Crystal & Symmetry & Case & Method & Remark & Result \\
\hline
tetragonal Cr$_{3}$NiAl$_{4}$ & P4/mmm, no. 123 & - & r²SCAN & - & mean density of states in a window of roughly ±0.2 eV centred on E$_{F}$ 0.387 states/eV per atom; spin polarization ratio near the Fermi energy -48.59 %; maximum atom-resolved spin moment 2.954 μB \\
tetragonal Ti$_{2}$Co & I4/mmm, no. 139 & +2.4% uniaxial strain along [110], other dimensions held & LDA & - & mean density of states in a window of roughly ±0.2 eV centred on E$_{F}$ 1.003 states/eV per atom; Fermi-surface average of v$_{F}$ 2.537 10⁵ m/s; maximum atom-resolved spin moment 0.000 μB \\
orthorhombic Mo$_{3}$Pt$_{5}$ & Pmm2, no. 25 & +2.4% uniaxial strain along [100] & r²SCAN & - & mean density of states in a window of roughly ±0.2 eV centred on E$_{F}$ 0.816 states/eV per atom; strain-induced change in total energy 5.891 meV per atom; longitudinal stress in uniaxial tension (+) or compression (−) 5.244 GPa \\
hexagonal TaCoRu & P6$_{3}$/mmc, no. 194 & - & HISS & - & mean density of states in a window of roughly ±0.2 eV centred on E$_{F}$ 0.326 states/eV per atom \\
orthorhombic Ta$_{2}$SiGe & Pmc2$_{1}$, no. 26 & - & vdW-DF3-opt2 & - & mean density of states in a window of roughly ±0.2 eV centred on E$_{F}$ 0.729 states/eV per atom \\
tetragonal CdGa$_{2}$ & I4/mmm, no. 139 & - & r²SCAN & doubtful & mean density of states in a window of roughly ±0.2 eV centred on E$_{F}$ 0.395 states/eV per atom; Fermi-surface average of v$_{F}$ 12.22 10⁵ m/s \\
rhombohedral Sr$_{2}$CoAl & R3m, no. 160 & on the lattice of Sr2PdAl & N12 & - & mean density of states in a window of roughly ±0.2 eV centred on E$_{F}$ 0.952 states/eV per atom; Fermi-surface average of v$_{F}$ 3.104 10⁵ m/s \\
tetragonal Pd$_{6}$SbTe$_{2}$ & I4mm, no. 107 & at 5 GPa & HSE & - & mean density of states in a window of roughly ±0.2 eV centred on E$_{F}$ 0.338 states/eV per atom \\
cubic CrRu$_{3}$ & Pm-3m, no. 221 & +2.4% uniaxial strain along [001] & vdW-DF-cx & - & mean density of states in a window of roughly ±0.2 eV centred on E$_{F}$ 1.081 states/eV per atom; Fermi-surface average of v$_{F}$ 4.315 10⁵ m/s; strain-induced change in total energy 6.725 meV per atom; longitudinal stress in uniaxial tension (+) or compression (−) 6.386 GPa \\
orthorhombic ZrVW & Imma, no. 74 & -1.2% uniaxial strain along [001] & rev-vdW-DF2 & - & mean density of states in a window of roughly ±0.2 eV centred on E$_{F}$ 1.155 states/eV per atom \\
orthorhombic Rh$_{5}$Al$_{3}$ & Cmmm, no. 65 & - & BLYP & - & mean density of states in a window of roughly ±0.2 eV centred on E$_{F}$ 0.612 states/eV per atom \\
orthorhombic Co$_{3}$Pt$_{2}$PdNi$_{2}$ & Pmmm, no. 47 & +2.4% uniaxial strain along [001] & GGA-PBEsol & - & mean density of states in a window of roughly ±0.2 eV centred on E$_{F}$ 1.203 states/eV per atom; spin polarization ratio near the Fermi energy -66.70 %; maximum atom-resolved spin moment 1.844 μB; strain-induced change in total energy 4.441 meV per atom; longitudinal stress in uniaxial tension (+) or compression (−) 4.866 GPa \\
Mo & - & - & SG4 & - & mean density of states in a window of roughly ±0.2 eV centred on E$_{F}$ 0.608 states/eV per atom; Fermi-surface average of v$_{F}$ 8.016 10⁵ m/s \\
tetragonal TiNb$_{2}$Mn$_{3}$ & P4/mmm, no. 123 & - & LDA & doubtful: the average over energy may be far from the value at the Fermi level itself, and can even change the other way & mean density of states in a window of roughly ±0.2 eV centred on E$_{F}$ 0.780 states/eV per atom \\
YGaSnSi & P4/mmm & +3% biaxial strain in the (110) plane & r²SCAN & - & mean density of states in a window of roughly ±0.2 eV centred on E$_{F}$ 0.397 states/eV per atom; strain-induced change in total energy 15.29 meV per atom; mean biaxial stress (tension positive) 3.687 GPa \\
tetragonal Zn$_{4}$Sb$_{2}$S & I4/mmm, no. 139 & - & N12 & - & mean density of states in a window of roughly ±0.2 eV centred on E$_{F}$ 0.357 states/eV per atom \\
tetragonal YSc$_{2}$Pd$_{3}$ & P4/mmm, no. 123 & at 2.5 GPa & AM05 & - & mean density of states in a window of roughly ±0.2 eV centred on E$_{F}$ 0.679 states/eV per atom \\
trigonal Pb$_{7}$Bi$_{2}$ & P-31m, no. 162 & -1.6% biaxial strain in the (0001) plane & r²SCAN & doubtful: the k-mesh, or the interpolation on it, may be too coarse & mean density of states in a window of roughly ±0.2 eV centred on E$_{F}$ 0.616 states/eV per atom; strain-induced change in total energy 4.290 meV per atom; mean biaxial stress (tension positive) -1.180 GPa \\
Ba2PtNi3 & R-3m & +2% uniaxial strain along [0001], other dimensions held & BEEF-vdW & - & mean density of states in a window of roughly ±0.2 eV centred on E$_{F}$ 0.489 states/eV per atom \\
YPd5Se & P4/mmm & - & v2-sregTM & - & mean density of states in a window of roughly ±0.2 eV centred on E$_{F}$ 0.481 states/eV per atom \\
CoPt3GeSi3 & Pm & - & GGA-PBEsol & - & mean density of states in a window of roughly ±0.2 eV centred on E$_{F}$ 0.281 states/eV per atom \\
monoclinic Y$_{4}$CNS$_{2}$ & P2/m, no. 10 & - & HSE & - & mean density of states in a window of roughly ±0.2 eV centred on E$_{F}$ 0.192 states/eV per atom \\
Ti4SnSb & P-6m2 & - & MS2 & - & mean density of states in a window of roughly ±0.2 eV centred on E$_{F}$ 1.110 states/eV per atom \\
hexagonal Ti$_{4}$SnC$_{2}$Se & P-6m2, no. 187 & at 20 GPa & GGA-PBEsol & - & mean density of states in a window of roughly ±0.2 eV centred on E$_{F}$ 0.362 states/eV per atom \\
Hf4RhCu & Cmmm & - & LDA & - & mean density of states in a window of roughly ±0.2 eV centred on E$_{F}$ 0.519 states/eV per atom \\
rhombohedral Eu$_{3}$HgSTe$_{3}$ & R3m, no. 160 & +3% biaxial strain in the (11-20) plane, other dimensions held & GGA-PBEsol & - & mean density of states in a window of roughly ±0.2 eV centred on E$_{F}$ 2.194 states/eV per atom; spin polarization ratio near the Fermi energy 91.96 %; maximum atom-resolved spin moment 6.807 μB; strain-induced change in total energy 15.29 meV per atom; mean biaxial stress (tension positive) 2.540 GPa \\
rhombohedral CuAuSn$_{6}$ & R-3, no. 148 & - & HISS & - & mean density of states in a window of roughly ±0.2 eV centred on E$_{F}$ 0.405 states/eV per atom \\
tetragonal Zr$_{3}$Ni$_{2}$Cu & P4/mmm, no. 123 & - & GGA-PBEsol & - & mean density of states in a window of roughly ±0.2 eV centred on E$_{F}$ 1.191 states/eV per atom \\
trigonal CoNiCu & P3m1, no. 156 & - & rSCAN & - & mean density of states in a window of roughly ±0.2 eV centred on E$_{F}$ 0.925 states/eV per atom; Fermi-surface average of v$_{F}$ 3.473 10⁵ m/s; spin polarization ratio near the Fermi energy -68.91 %; maximum atom-resolved spin moment 1.953 μB \\
trigonal CdZn$_{2}$BiSb & P-3m1, no. 164 & -1.5% biaxial strain in the (0001) plane & HSE & - & mean density of states in a window of roughly ±0.2 eV centred on E$_{F}$ 0.239 states/eV per atom \\
trigonal CoNiCl$_{6}$ & P-31m, no. 162 & +2% uniaxial strain along [0001] & r2SCAN+rVV10 & doubtful: the average over energy may be far from the value at the Fermi level itself, and can even change the other way & mean density of states in a window of roughly ±0.2 eV centred on E$_{F}$ 0.473 states/eV per atom \\
CrRu5 & P-62m & - & r²SCAN & - & mean density of states in a window of roughly ±0.2 eV centred on E$_{F}$ 0.832 states/eV per atom \\